HSE06 + one-dimensional multiphonon theory gives Agᵢ in β-silicon nitride (total spin moment of 0 μB in the +1 charge state and 1 μB in the 0 charge state) (remark: from an extrapolated curve; other routes probably dominate; such values missed their lab check badly, and real capture can be far faster) a direct multiphonon capture cross-section at 300 K (electron capture at charge +1) of 4e-15 cm², a direct multiphonon capture cross-section at 150 K (electron capture at charge +1) of 7.3e-15 cm², a direct multiphonon capture cross-section at 450 K (electron capture at charge +1) of 3.1e-15 cm², a direct multiphonon capture coefficient at 300 K (electron capture at charge +1) of 5.6e-08 cm³/s and an activation energy of the capture cross-section near 300 K (electron capture at charge +1) of -0.02 eV.
r2SCAN + one-dimensional multiphonon theory with HSE06 coupling predicts that Os_Si in 4H-silicon carbide (at the k site of the Si sublattice, magnetization 1 μB (charge state +1) and 0 μB (charge state 0), metastable geometry in charge state 0) (remark: from an extrapolated curve; other routes probably dominate; such values missed their lab check badly, and real capture can be far faster) has a direct multiphonon capture cross-section at 300 K (hole capture at charge 0) of 9.8e-19 cm².
DD-r2SCAN + one-dimensional multiphonon theory with HSE06 coupling predicts that v_Hf in m-hafnium oxide (total magnetic moment 1 μB for q = -1 and 0 μB for q = -2, metastable configuration at q = -2) (remark: one charge is never the lowest (negative U); one vibration describes it poorly; depends on where the coupling is taken; such values missed their lab check badly, and real capture can be far faster) has a direct multiphonon capture cross-section at 300 K (electron capture at charge -1) of 2.5e-23 cm².
HISS + one-dimensional multiphonon theory with HSE06 coupling gives the B_Si-v_Si complex in diamond cubic silicon (total spin moment of 1 μB in the 0 charge state and 2 μB in the -1 charge state) (remark: the spin is unsure; the carrier changes its orbital on the way; from an extrapolated curve; other routes probably dominate; such values missed their lab check badly, and real capture can be far faster) a direct multiphonon capture cross-section at 300 K (hole capture at charge -1) of 1.7e-22 cm².
r2SCAN + one-dimensional multiphonon theory with HSE06 coupling gives Rhᵢ in alpha-gallium nitride (total spin moment of 0 μB in the +3 charge state and 1 μB in the +2 charge state) (remark: the repulsion is overstated; such values missed their lab check badly, and real capture can be far faster) a direct multiphonon capture cross-section at 300 K (hole capture at charge +2) of 1.2e-20 cm².
HISS + one-dimensional multiphonon theory with HSE06 coupling gives Cr on Ga's site in β-Ga2O3 (C2/m) (on the Ga site with 4 O neighbours at a mean 1.84 Å, net spin 1 μB at charge +2 and 2 μB at charge +1, in a metastable form at charge +1) (remark: the host also self-traps holes; the repulsion is overstated; such values missed their lab check badly, and real capture can be far faster) a direct multiphonon capture cross-section at 300 K (hole capture at charge +1) of 3.6e-21 cm².
r2SCAN + one-dimensional multiphonon theory with HSE06 coupling gives Pd_Al in α-alumina (total spin moment of 2 μB in the -1 charge state and 1 μB in the -2 charge state) (remark: from an extrapolated curve; such values missed their lab check badly, and real capture can be far faster) a direct multiphonon capture cross-section at 300 K (electron capture at charge -1) of 1.3e-18 cm².
HSE06 + one-dimensional multiphonon theory predicts that Re_Ga in IGZO (P2/m) (no cation disorder, net spin moment per supercell 1 μB in charge state +3 and 2 μB in charge state +2) (remark: other routes probably dominate; depends on where the coupling is taken; such values missed their lab check badly, and real capture can be far faster) has a direct multiphonon capture cross-section at 300 K (electron capture at charge +3) of 5.9e-18 cm², a direct multiphonon capture cross-section at 150 K (electron capture at charge +3) of 4.3e-18 cm², a direct multiphonon capture cross-section at 450 K (electron capture at charge +3) of 9.4e-18 cm², a direct multiphonon capture coefficient at 300 K (electron capture at charge +3) of 1.4e-10 cm³/s and an activation energy of the capture cross-section near 300 K (electron capture at charge +3) of 0.03 eV.
HSE06 + one-dimensional multiphonon theory gives C_Si in quartz (silica) (P3₂21) (total spin moment of 1 μB in the -1 charge state and 0 μB in the -2 charge state) (remark: it has rearranged away from the named sites; one charge is never the lowest (negative U); the same atoms are lower as another defect; a lower electronic state was found; the repulsion is overstated; depends on where the coupling is taken; such values missed their lab check badly, and real capture can be far faster) a direct multiphonon capture cross-section at 300 K (electron capture at charge -1) of 1.4e-23 cm², a direct multiphonon capture cross-section at 450 K (electron capture at charge -1) of 1.4e-21 cm², a direct multiphonon capture coefficient at 300 K (electron capture at charge -1) of 2.4e-16 cm³/s and an activation energy of the capture cross-section near 300 K (electron capture at charge -1) of 0.33 eV.
DD-r2SCAN + one-dimensional multiphonon theory with HSE06 coupling predicts that the Si_Ga-v_As complex in zinc-blende gallium arsenide (F4̄3m) (total magnetic moment 0 μB for q = +2 and 1 μB for q = +1, metastable configuration at q = +2) (remark: one charge is never the lowest (negative U); the pair isn't bound at some charges; one vibration describes it poorly; such values missed their lab check badly, and real capture can be far faster) has a direct multiphonon capture cross-section at 300 K (hole capture at charge +1) of 1.1e-15 cm².